Simulation summary

HfZrO4 (space group Pc), Ta on Hf's site next to interstitial H, polar orthorhombic phase, Hf and Zr in alternate (001) planes, charge +1, spin 1/2, about C1 symmetry, nucleus: O with 1 Ta at 2.05 Å, 1 Zr at 2.15 Å, 1 Hf at 2.17 Å and 1 H at 2.18 Å, 2.05 Å from the atom with the most spin
functional: DD-PBE0 on HSE06 geometries
remark: this charge is never the stable one
isotropic ¹⁷O hyperfine coupling a: 3.85 MHz
axial ¹⁷O hyperfine coupling b (A∥ = a + 2b): -3.92 MHz
quadrupole coupling eQVzz/h of ¹⁷O: 2.52 MHz
net spin on the atom (in its Voronoi cell): 0.038 electrons

tetragonal rutile SnO2, Zn dopant on a Sn site complexed with a Ta dopant on a Sn site, charge +1, spin 1, about C1 symmetry, nucleus: O with 2 Sn at 2.19 to 2.21 Å and 1 Zn at 2.22 Å, 2.88 Å from the atom with the most spin
functional: PBEsol on HSE06 geometries
remark: not a gapped ground state in this method
isotropic ¹⁷O hyperfine coupling a: -10.5 MHz
axial ¹⁷O hyperfine coupling b (A∥ = a + 2b): -36.6 MHz
quadrupole coupling eQVzz/h of ¹⁷O: -4.39 MHz
net spin on the atom (in its Voronoi cell): 0.562 electrons

baddeleyite-type HfO2, O vacancy defect complexed with a Nb dopant on a Hf site, charge -2, spin 1/2, on the O site with 4 Hf at a mean 2.20 Å, about C1 symmetry, nucleus: O with 2 Hf at 2.01 to 2.02 Å and 1 Nb at 2.08 Å, 2.08 Å from the atom with the most spin
functional: HSE06
isotropic ¹⁷O hyperfine coupling a: -2.18 MHz
axial ¹⁷O hyperfine coupling b (A∥ = a + 2b): -5.51 MHz
net spin on the atom (in its Voronoi cell): 0.045 electrons
net p spin on the atom (in its PAW sphere): 0.015 electrons

cubic Y2O3 (space group Ia-3), Ge on Y's site next to Ge on Y's site, charge -1, spin 1/2, on the Y site with 6 O at a mean 2.28 Å and the Y site with 6 O at a mean 2.28 Å, about C1 symmetry, nucleus: O with 1 Ge at 1.87 Å and 3 Y at 2.36 to 2.45 Å, 1.87 Å from the atom with the most spin
functional: r2SCAN on HSE06 geometries
remark: this charge is never the stable one; in a test radical the isotropic part was over 25% off the all-electron value
isotropic ¹⁷O hyperfine coupling a: -75.8 MHz
axial ¹⁷O hyperfine coupling b (A∥ = a + 2b): -17.3 MHz

sapphire (Al2O3), O vacancy defect complexed with a La dopant on an Al site, charge +1, spin 1/2, about C1 symmetry, nucleus: O with 4 Al at 1.87 to 1.98 Å, 3.3 Å from the atom with the most spin
functional: DD-PBE0 on HSE06 geometries
isotropic ¹⁷O hyperfine coupling a: -39.5 MHz
axial ¹⁷O hyperfine coupling b (A∥ = a + 2b): -6.39 MHz
quadrupole coupling eQVzz/h of ¹⁷O: 2.13 MHz
net spin on the atom (in its Voronoi cell): 0.058 electrons

zircon-type HfSiO4, O vacancy defect complexed with a F dopant on an O site, charge 0, spin 1/2, about Cs symmetry, nucleus: O with 1 Si at 1.63 Å and 2 Hf at 2.13 to 2.24 Å, 2.97 Å from the atom with the most spin
functional: DD-PBE0 on HSE06 geometries
remark: this charge is never the stable one
isotropic ¹⁷O hyperfine coupling a: -6.82 MHz
axial ¹⁷O hyperfine coupling b (A∥ = a + 2b): -1.27 MHz
net spin on the atom (in its Voronoi cell): 0.012 electrons

β-Ga2O3 (space group C2/m), Ca on Ga's site, charge +1, spin 1, on the Ga site with 6 O at a mean 2.00 Å, about C1 symmetry, nucleus: O with 3 Ga at 1.91 to 2.06 Å, 4.92 Å from the atom with the most spin
functional: DD-PBE0 on HSE06 geometries
isotropic ¹⁷O hyperfine coupling a: -38.0 MHz
axial ¹⁷O hyperfine coupling b (A∥ = a + 2b): -31.4 MHz
quadrupole coupling eQVzz/h of ¹⁷O: -2.49 MHz
net spin on the atom (in its Voronoi cell): 0.382 electrons

monoclinic ZrO2 (space group P21/c), Al on Zr's site next to Ta on Zr's site, charge +1, spin 1/2, about C1 symmetry, nucleus: O with 1 Al at 1.85 Å and 2 Zr at 2.05 to 2.17 Å, 2.67 Å from the atom with the most spin
functional: HSE06
remark: a lower, rearranged state exists
isotropic ¹⁷O hyperfine coupling a: -7.01 MHz
axial ¹⁷O hyperfine coupling b (A∥ = a + 2b): -6.28 MHz
quadrupole coupling eQVzz/h of ¹⁷O: -1.13 MHz
field-gradient asymmetry η: 0.34
net spin on the atom (in its Voronoi cell): 0.035 electrons
net s spin on the atom (in its PAW sphere): 0.001 electrons

alpha-quartz GeO2, Si dopant on a Ge site complexed with a Hf dopant on a Ge site, charge +1, spin 1/2, about C1 symmetry, nucleus: O with 1 Si at 1.61 Å and 1 Ge at 1.76 Å, 2.57 Å from the atom with the most spin
functional: HSE06
remark: HSE06, which gave the structure, may spread the hole too far
isotropic ¹⁷O hyperfine coupling a: -2.06 MHz
axial ¹⁷O hyperfine coupling b (A∥ = a + 2b): -5.92 MHz
quadrupole coupling eQVzz/h of ¹⁷O: -5.86 MHz
field-gradient asymmetry η: 0.30
net spin on the atom (in its Voronoi cell): 0.032 electrons
net s spin on the atom (in its PAW sphere): 0.001 electrons

cubic In2O3, Bi dopant on an In site, charge +1, spin 1/2, on the In site with 6 O at a mean 2.19 Å, about C2 symmetry, nucleus: O with 3 In at 2.16 to 2.25 Å and 1 Bi at 2.25 Å, 2.25 Å from the atom with the most spin, mean of 2 alike
functional: PBEsol on HSE06 geometries
isotropic ¹⁷O hyperfine coupling a: -30.9 MHz
axial ¹⁷O hyperfine coupling b (A∥ = a + 2b): -16.1 MHz
quadrupole coupling eQVzz/h of ¹⁷O: 0.72 MHz
net spin on the atom (in its Voronoi cell): 0.104 electrons

alpha-quartz SiO2, Ge dopant on a Si site complexed with a Ga dopant on a Si site, charge +1, spin 1, about C1 symmetry, nucleus: O with 1 Si at 1.70 Å and 1 Ga at 1.90 Å, 2.84 Å from the atom with the most spin
functional: DD-PBE0 on HSE06 geometries
isotropic ¹⁷O hyperfine coupling a: -33.1 MHz
axial ¹⁷O hyperfine coupling b (A∥ = a + 2b): -67.0 MHz
quadrupole coupling eQVzz/h of ¹⁷O: -14.4 MHz
net spin on the atom (in its Voronoi cell): 0.897 electrons

antiferrodistortive SrTiO3, O vacancy defect complexed with an Al dopant on a Ti site, charge +2, spin 1/2, on the O site with 4 Sr and 2 Ti at a mean 2.49 Å, about C1 symmetry, nucleus: O with 1 Al at 1.85 Å, 1 Ti at 1.93 Å and 3 Sr at 2.74 to 2.85 Å, 2.64 Å from the atom with the most spin, mean of 2 alike
functional: HSE06
remark: some of the distortion may be the host's own
isotropic ¹⁷O hyperfine coupling a: -0.96 MHz
axial ¹⁷O hyperfine coupling b (A∥ = a + 2b): -2.52 MHz
quadrupole coupling eQVzz/h of ¹⁷O: -1.66 MHz
field-gradient asymmetry η: 0.55
net spin on the atom (in its Voronoi cell): 0.012 electrons
net p spin on the atom (in its PAW sphere): 0.012 electrons

ZnO, Si dopant on a Zn site complexed with a Cu dopant on a Zn site, charge +2, spin 1/2, about C1 symmetry, nucleus: O with 1 Cu at 1.89 Å and 3 Zn at 1.96 to 2.01 Å, 1.89 Å from the atom with the most spin
functional: PBEsol on HSE06 geometries
isotropic ¹⁷O hyperfine coupling a: -28.8 MHz
axial ¹⁷O hyperfine coupling b (A∥ = a + 2b): -21.9 MHz
quadrupole coupling eQVzz/h of ¹⁷O: -2.60 MHz
net spin on the atom (in its Voronoi cell): 0.133 electrons

MgO, N dopant on an O site complexed with a Ga dopant on a Mg site, charge -1, spin 1/2, about C4v symmetry, nucleus: O with 5 Mg at 1.97 to 2.08 Å, 2.49 Å from the atom with the most spin
functional: r2SCAN on HSE06 geometries
remark: this charge is never the stable one; in a test radical the isotropic part was over 25% off the all-electron value
isotropic ¹⁷O hyperfine coupling a: -156 MHz
axial ¹⁷O hyperfine coupling b (A∥ = a + 2b): -14.2 MHz

rutile TiO2, Co dopant on a Ti site, charge +1, spin 1, about C1 symmetry, nucleus: O with 3 Ti at 1.93 to 1.99 Å, 2.83 Å from the atom with the most spin, mean of 2 alike
functional: PBEsol on HSE06 geometries
remark: this charge is never the stable one
isotropic ¹⁷O hyperfine coupling a: -1.08 MHz
axial ¹⁷O hyperfine coupling b (A∥ = a + 2b): -1.85 MHz
quadrupole coupling eQVzz/h of ¹⁷O: 0.97 MHz
net spin on the atom (in its Voronoi cell): 0.023 electrons

A-La2O3, Ni dopant on a La site, charge +1, spin 2, about Cs symmetry, nucleus: O with 1 Ni at 1.87 Å and 3 La at 2.52 to 2.62 Å, 1.87 Å from the atom with the most spin
functional: HSE06
remark: a lower, rearranged state exists
isotropic ¹⁷O hyperfine coupling a: -11.9 MHz
axial ¹⁷O hyperfine coupling b (A∥ = a + 2b): 4.13 MHz
quadrupole coupling eQVzz/h of ¹⁷O: -3.64 MHz
field-gradient asymmetry η: 0.43
net spin on the atom (in its Voronoi cell): 0.229 electrons
net s spin on the atom (in its PAW sphere): 0.007 electrons